A palladium-for-platinum substitution (12-fold site) in Pt3SrP (space group C2/m, #12) (substitution level 1/18) was studied in hybrid DFT (HSE06) (remark: doubtful: it includes the strain energy of another functional's geometry), where its substitution energy equals -0.10 eV.